[r2SCAN+SOC] trigonal Al₄B₂As₃Sb₃ in #156: atomic volume = 23.1 Å³ per atom
[DFT-HSE06] trigonal Ga₄P₃As in #156: atomic volume = 21.0 Å³ per atom